| formula | symmetry | system | functional | remark | result |
|---|---|---|---|---|---|
| HfO2/SiO2/Si(001) | - | Si atom (bonded to 3 O at 1.60 to 1.80 Å and 1 Hf at 3.02 Å; 1.2 Å from the defect's centre; 0.3 Å into the amorphous HfO2 from the SiO2/HfO2 interface nearest the channel's upper face) at an O vacancy (charge 0; 0.1 Å into the amorphous SiO2 from the SiO2/HfO2 interface nearest the channel's upper face) in a stack | r²SCAN ΔSCF on HSE06 geometries | atoms' shifts narrowly missed their lab check; one small model of the interface; a final state kept from drawing electrons into an empty level; the frozen core made Si's shifts 12% too large in test molecules | Si 2p core-level shift (CLS) referenced to the same atom in the defect-free cell -1.06 eV |
| LaCl3(10-10) | - | reaction La(PF3)* + 3 Cl* → La vacancy + LaCl3(PF3)(g) at a top La atom (originally bonded to 8 Cl), 1.96 nm² slab cell | RPBE//r²SCAN+rVV10 | not checked against measurements | E_des of the etch product 2.04 eV |
| CoSi (cobalt monosilicide) | P213, cubic | self-supporting film (orientation (111), thickness 0.76 nm), non-symmetric slab of 12 atomic layers, top terminated by Co at 0.71 Å above the next Si plane, ordered Cl adsorbate layer at 3 atoms/nm² on that face, 300 K, conduction along [10-1] | RPBE on rescaled r²SCAN geometries | not checked against measurements; functionals differ widely on its moments | ballistic electrical conductance per unit transverse length 2.47 G₀/nm; conductance per unit cross-section in the ballistic limit 0.248 ×10¹⁵ S/m²; specific ballistic conductance (G/A) divided by its bulk value 3.29; conductivity ratio σ/σ_bulk assuming equal, constant relaxation times 2.62; majority-spin ballistic conductance fraction G_maj/(G_maj + G_min) 55 %; ballistic conductance normalized to the clean-film value in the same crystallographic direction 0.926 |
| gaseous BMe2(CH2SiMe3) | - | name: dimethyl(trimethylsilylmethyl)borane | binary-encounter-Bethe (BEB) theory on Hartree-Fock orbitals with an ωB97M-V threshold | not checked against measurements | incident electron energy at maximum ionization cross section 72 eV |
| a-InGaZnO (In:Ga:Zn = 3:2:1) | - | O atom (bonded to 1 In and 2 Ga; 3.09 Å from the defect) at an O vacancy holding one H (charge -1; as H on metal; the missing O was bonded to 1 In, 1 Ga and 1 Zn; nearest metals In at 1.7 Å, Ga at 1.8 Å, Ga at 2.7 Å, Ga at 3.1 Å and In at 3.7 Å) | r2SCAN meta-GGA | such values missed their lab check; a learned potential made the glass; metals trap two of the electrons, and in HSE06 such forms are almost never as stable as charge +1; includes a lasting rearrangement of the glass | ¹⁷O C_Q 5.15 MHz; EFG asymmetry parameter η 0.50 |
| interstitial Zr in amorphous InGaZnO4 | - | charge: +4, configurational average over supercells | DD-PBE0 on r²SCAN geometries | not checked against measurements; a learned potential made the glass; a lower path may be missing | Em for migration 10 Å away from the lowest-energy site 4.06 eV |
| WSe2 | P63/mmc | 2H polytype, in shear on (0001) along [2-1-10], other stresses relaxed | r²SCAN+rVV10 | - | modulus of rigidity at low strain 15.9 GPa |
| amorphous In-Zn oxide (In:Zn = 1:3) | - | Zn atom (bonded to 3 O; to 4 O without the defect; 2.89 Å from the defect) at an O vacancy with one H 3.9 Å away (charge -1; as H on metal; the missing O was bonded to 1 In and 3 Zn; the metals nearest to the vacant site are Zn at 1.5 Å, Zn at 1.7 Å, Zn at 1.8 Å, Zn at 2.6 Å and Zn at 2.9 Å) | r2SCAN meta-GGA | such values missed their lab check; a learned potential made the glass; metals trap two of the electrons, and in HSE06 such forms are almost never as stable as charge +1 | ⁶⁷Zn quadrupole coupling constant (C_Q) 45.8 MHz; EFG asymmetry parameter η 0.60 |